DFT results

| compound | space group | case | method | remark | result | expt. |
|---|---|---|---|---|---|---|
| Er₅Tl₃ | I4/mcm, no. 140 | - | r2SCAN+rVV10 | 4f levels left out | calculated band-gap energy 0.00 eV | - |
| C40 niobium disilicide | P6₂22, no. 180 | (112̄2) facet | DFT-LDA | - | γ_surf 2.47 J/m² | - |
| MgHgS₂ | P4̄m2, no. 115 | - | hybrid DFT (HSE06) | - | calculated Eg (direct) 2.12 eV; calculated band gap including spin-orbit coupling 2.10 eV | - |
| ReTe2 | P-1 | interstitial H | the study of a defect (r2SCAN+rVV10, against HSE06's band edges) | - | E_f(defect) at EF = (EV + EC)/2 for the most favorable chemical potentials 1.65 eV | - |
| Zr₈Ge₇MoO₃₂ | I4̄, no. 82 | - | hybrid DFT (HSE06) | - | mass per unit volume 6.10 g/cm^3; formation energy ΔEcp relative to the most competing phases 18 meV per atom | - |
| MgSc₂O₄ | Fd3̄m, no. 227 | - | DFT (r2SCAN) | - | high-frequency dielectric constant ε∞ (r2SCAN) 3.71 | - |
| Hf₂Sb₃Te | Pnnm, no. 58 | - | DFT (r2SCAN) | - | mass per unit volume 9.56 g/cm^3; formation energy ΔEcp relative to the most competing phases 115 meV per atom; cohesive energy Ec 4.26 eV/atom; DOS at EF 0.37 per eV per atom | - |
| 8H-silicon carbide | - | - | DFT (r2SCAN) | - | mass per unit volume 3.22 g/cm^3; formation energy ΔEcp relative to the most competing phases -300 meV per atom; cohesive energy Ec 6.44 eV/atom | SiC (4-layer polytype, P63mc): density 3.2 g/cm³ (ceramic, sintered, mixed 4H/6H, powder with 1.69 wt% O); SiC (phase not stated): cohesive energy 1230 kJ/mol (enthalpy of atomization) |
| AgCu2PS4 | Pmn21 | neutral Cu vacancy | DFT (r2SCAN) | - | vacancy-induced change in total magnetic moment 0.00 μ_B | - |
| Mn₃Co₃Ga₂ | R3m, no. 160 | - | DFT (r2SCAN) | - | mass per unit volume 8.22 g/cm^3; formation energy ΔEcp relative to the most competing phases -4 meV per atom; cohesive energy Ec 3.95 eV/atom; DOS at EF 0.29 per eV per atom | - |
| D019 Ni₃In | - | - | DFT (r2SCAN) | - | bulk modulus 167 GPa | - |
| InGaS3 | Cmc21 | - | DFT (r2SCAN) | - | bulk modulus 27 GPa | - |
| cesium thiocyanate | Pnma, no. 62 | (101) facet | r2SCAN+rVV10 | - | γ_surf 0.25 J/m² | - |
| PdZn₃ | I4/mmm, no. 139 | (110) facet | DFT (r2SCAN) | - | γ_surf 1.33 J/m² | - |
| TiSn₄O₁₀ | P4₂/mnm, no. 136 | - | DFT (r2SCAN) | - | formation energy from the elements -2.14 eV/atom | - |
| LiAg₇Cr₈Hf₈S₃₂ | Fmm2, no. 42 | - | DFT (r2SCAN) | - | formation energy from the elements -1.23 eV/atom | - |
| Fe₃Pd | Fm3̄m, no. 225 | - | DFT (r2SCAN) | - | maximum local magnetic moment 3.17 μ_B; saturation magnetic polarisation Js 2.08 T; magnitude of the spin polarization at the Fermi level 57 %; E(lowest non-FM order) − E(FM) 172 meV per magnetic atom | - |
| Li₆Zr₂O₇ | C2/c, no. 15 | - | DFT (r2SCAN) | - | formation energy from the elements -2.79 eV/atom | - |
| ScAsO₃ | Pnma, no. 62 | - | hybrid DFT (HSE06) | - | calculated Eg (direct) 3.74 eV; calculated band gap including spin-orbit coupling 3.25 eV | - |
| Zr2Rh3Pd3 | Pmmm | - | DFT (r2SCAN) | - | magnetization M 0.13 μB per atom | - |
| SrNb₄O₆ | P4/mmm, no. 123 | interstitial fluorine atom (Fᵢ) | DFT (r2SCAN) | with the framework broken | binding energy of an extra fluorine atom to the host lattice 3.54 eV | - |
| Sn₁₅CH₆₄ | P1, no. 1 | - | rev-vdW-DF2 | - | mass per unit volume 2.44 g/cm^3; formation energy ΔEcp relative to the most competing phases 260 meV per atom | - |
| Ta₆NbW₃ | P2₁/m, no. 11 | (100) facet | DFT (r2SCAN) | - | E_vac − EF 3.55 eV | - |
| Ta₂VS₆ | Cm, no. 8 | - | r2SCAN+rVV10 | - | maximum local magnetic moment 1.41 μ_B; saturation magnetic polarisation Js 0.00 T; E(lowest non-FM order) − E(FM) -40 meV per magnetic atom | - |